Cu6FeGeSe8 in F-43m was studied in r2SCAN, where its field gradient Vzz (Cu) equals -0.69 ×10²¹ V/m², its field gradient's asymmetry (Cu) equals 0.86, its quadrupole coupling size (Cu) equals 3.67 MHz, its highest NQR line (Cu) equals 2.05 MHz, its field gradient Vzz (Fe) equals 0.00 ×10²¹ V/m² and its field gradient Vzz (Ge) equals 0.00 ×10²¹ V/m².

Within r2SCAN, ThReB4 in Cmmm is found to have a field gradient Vzz (Th) of 17.1 ×10²¹ V/m², a field gradient's asymmetry (Th) of 0.56, a quadrupole coupling size (Th) of 1288 MHz, a highest NQR line (Th) of 366 MHz, a field gradient Vzz (Re) of -2.80 ×10²¹ V/m² and a field gradient's asymmetry (Re) of 0.89.